When GaAl2As2P in P3m1 is calculated with HSE06@PBE, the calculated band gap Eg is 1.94 eV.

As measured, WSi2 (hexagonal, P6222) has a band gap of 0.4 eV (film, from temperature dependence of resistivity, resistivity versus temperature). When a (11-20)-oriented surface of hexagonal tungsten disilicide (7.6 Å film) is calculated with HSEsol, the calculated band gap Eg is 0.00 eV.

We ran r2SCAN on YThP4 in Pmn21 and found that its calculated band gap Eg is 0.00 eV.

We ran PBE on a (11-20)-oriented surface of trigonal In2AlSb3 in No. 156 (9.0 Å film) and found that its calculated band gap Eg is 0.73 eV.